First-principles data

## CdAs₄ (P2₁/c, No. 14)
r2SCAN+rVV10 results
net magnetic moment μ: 0.00 μ_B/atom

## Ta2SiAs3 (P-4m2)
r2SCAN results
net magnetic moment μ: 0.00 μ_B/atom

## Zn₂BeO₃ (Imm2, No. 44)
r2SCAN results
net magnetic moment μ: 0.00 μ_B/atom

## Dy₂Nb₃Si₄ (Pnma, No. 62)
r2SCAN results
remark: 4f moments left out
net magnetic moment μ: 0.00 μ_B/atom

## LaNiB3O7 (Cmme)
r2SCANh results
net magnetic moment μ: 0.00 μ_B/atom

## Cu₁₅CdGa₄ (P4/mmm, No. 123)
PBEsol results
net magnetic moment μ: 0.00 μ_B/atom

## MoPt2-type WPt₂
PBEsol results
net magnetic moment μ: 0.00 μ_B/atom

## Hg3(BO3)2 (R-3c)
r2SCAN+rVV10 results
net magnetic moment μ: 0.00 μ_B/atom

## SmTaO₄ (C2/c, No. 15)
HSE06 results
remark: 4f moments left out
net magnetic moment μ: 0.00 μ_B/atom

## Ta₇Nb₈IrC₁₆ (P-1, No. 2)
r2SCAN results
net magnetic moment μ: 0.00 μ_B/atom

## YFeAl (Imma, No. 74)
r2SCAN results
remark: the magnetic order is undecided
net magnetic moment μ: 0.00 μ_B/atom
observed: YFeAl (MgZn2 type, P63/mmc): saturation moment per atom = 0.033 μB

## MgPtSi (Pnma, No. 62)
r2SCAN results
net magnetic moment μ: 0.00 μ_B/atom

## LuMgGaS₄ (Imma, No. 74)
r2SCAN results
net magnetic moment μ: 0.00 μ_B/atom

## tetragonal Nb₃Si
r2SCAN+rVV10 results
net magnetic moment μ: 0.00 μ_B/atom

## RbZnBr₃ (C2/c, No. 15)
r2SCAN+rVV10 results
net magnetic moment μ: 0.00 μ_B/atom

## CaAgZn (C2/m, No. 12)
r2SCAN+rVV10 results
net magnetic moment μ: 0.00 μ_B/atom

## HoHfN₂ (P4/mmm, No. 123)
r2SCAN results
remark: 4f moments left out
net magnetic moment μ: 0.00 μ_B/atom

## La₁₅Mo₈SbO₄₈ (Cm, No. 8)
HSEsol results
net magnetic moment μ: 0.00 μ_B/atom

## Zr₄Co₃Ni (Im-3m, No. 229)
r2SCAN results
net magnetic moment μ: 0.37 μ_B/atom

## RhSe₂ (Pnma, No. 62)
r2SCAN results
net magnetic moment μ: 0.00 μ_B/atom

## Ti₂Nb₅Mo₄ (C2/m, No. 12)
r2SCAN results
net magnetic moment μ: 0.00 μ_B/atom

## CrVO4-type InPO4 (Cmcm)
r2SCAN results
net magnetic moment μ: 0.00 μ_B/atom

## Sr₂Au₆Ga₃ (R-3c, No. 167)
r2SCAN results
net magnetic moment μ: 0.00 μ_B/atom

## AgBi6S9 (C2/m)
r2SCAN+rVV10 results
net magnetic moment μ: 0.00 μ_B/atom

## Zr5Ge2As2 (Cmce)
r2SCAN results
net magnetic moment μ: 0.00 μ_B/atom

## U₂RhSi₃ (P6/mmm, No. 191)
r2SCAN results
net magnetic moment μ: 0.00 μ_B/atom

## Zn16Hf15MoO48 (P1)
r2SCAN results
remark: the magnetic order is undecided
net magnetic moment μ: 0.03 μ_B/atom

## melilite-type Ca₂MgSi₂O₇
HSE06 results
net magnetic moment μ: 0.00 μ_B/atom

## YThPd₂ (Amm2, No. 38)
r2SCAN results
net magnetic moment μ: 0.00 μ_B/atom

## Hf₄Bi₃Te (P4mm, No. 99)
r2SCAN+rVV10 results
net magnetic moment μ: 0.00 μ_B/atom

## olivine-type Ca₂SiSe₄
r2SCAN results
net magnetic moment μ: 0.00 μ_B/atom

## Eu₇GdEr₈Te₁₆ (R-3m, No. 166)
r2SCAN+rVV10 results
remark: 4f moments left out; the magnetic order is undecided
net magnetic moment μ: 0.45 μ_B/atom